amorphous Ga-Zn oxide (Ga:Zn = 1:5), Zn atom (bonded to 4 O; 3.70 Å from the defect) at interstitial H (charge +1; as a hydroxyl; nearest metals Zn at 2.3 Å, Zn at 2.3 Å, Zn at 2.5 Å, Zn at 2.6 Å and Zn at 2.6 Å) / r2SCAN (remark: such values missed their lab check; a learned potential made the glass) / quadrupole coupling C_Q of ⁶⁷Zn 20.5 MHz / field-gradient asymmetry η 0.87
amorphous GaZnO_x (Ga/Zn = 1/1), Zn atom (bonded to 4 O; 3.78 Å from the defect) at interstitial H (charge -1; as H on metal; nearest metals Zn at 1.7 Å, Zn at 1.8 Å, Ga at 3.0 Å, Ga at 3.1 Å and Ga at 3.1 Å) / r2SCAN (remark: such values missed their lab check; a learned potential made the glass; usually not the lowest form at this charge) / quadrupole coupling C_Q of ⁶⁷Zn 33.9 MHz / field-gradient asymmetry η 0.70
amorphous In-Ga-Zn oxide (In:Ga:Zn = 1:3:6), Zn atom (bonded to 4 O; 3.93 Å from the defect) at an O vacancy with one H 3.6 Å away (charge -1; as H on metal; the missing O was bonded to 4 Zn; the metals nearest to the vacant site are Zn at 1.6 Å, In at 1.6 Å, Zn at 1.9 Å, Zn at 3.3 Å and Zn at 3.5 Å) / HSE06 on r2SCAN geometries (remark: such values missed their lab check; a learned potential made the glass; metals trap two of the electrons, and in HSE06 such forms are almost never as stable as charge +1) / quadrupole coupling C_Q of ⁶⁷Zn 27.4 MHz
amorphous InZnO_x (In/Zn = 1/2), Zn atom (bonded to 4 O at 1.91 to 2.10 Å), defect-free quenched configuration #4 / HSE06 on r2SCAN geometries (remark: such values missed their lab check; a learned potential made the glass) / quadrupole coupling C_Q of ⁶⁷Zn 21.6 MHz
reduced-density amorphous InGaZnO4 (ρ = 5.24 g cm⁻³), Zn atom (bonded to 4 O; 2.52 Å from the defect) at interstitial H (charge +1; as a hydroxyl; nearest metals Zn at 2.5 Å, In at 2.7 Å, Zn at 3.0 Å, Zn at 3.1 Å and Ga at 3.4 Å) / HSE06 on r2SCAN geometries (remark: such values missed their lab check; a learned potential made the glass; includes a lasting rearrangement of the glass) / quadrupole coupling C_Q of ⁶⁷Zn 19.9 MHz
amorphous GaZnO_x (Ga/Zn = 1/2), Zn atom (bonded to 4 O; 2.59 Å from the defect) at interstitial H (charge +1; as a hydroxyl; nearest metals Ga at 2.5 Å, Zn at 2.6 Å, Zn at 2.7 Å, Ga at 2.8 Å and Zn at 3.0 Å) / HSE06 on r2SCAN geometries (remark: such values missed their lab check; a learned potential made the glass; includes a lasting rearrangement of the glass) / quadrupole coupling C_Q of ⁶⁷Zn 33.1 MHz
amorphous In-Zn oxide (In:Zn = 1:3), Zn atom (bonded to 3 O; 3.85 Å from the defect) at interstitial H (charge -1; as H on metal; nearest metals Zn at 1.6 Å, In at 1.9 Å, Zn at 2.4 Å, Zn at 3.1 Å and Zn at 3.4 Å) / r2SCAN (remark: such values missed their lab check; a learned potential made the glass; usually not the lowest form at this charge) / quadrupole coupling C_Q of ⁶⁷Zn 44.4 MHz / field-gradient asymmetry η 0.65
amorphous In-Ga-Zn-O (In:Ga:Zn = 2:1:3), Zn atom (bonded to 4 O at 1.99 to 2.02 Å), defect-free quenched configuration #7 / r2SCAN (remark: such values missed their lab check; a learned potential made the glass) / quadrupole coupling C_Q of ⁶⁷Zn 18.8 MHz / field-gradient asymmetry η 0.39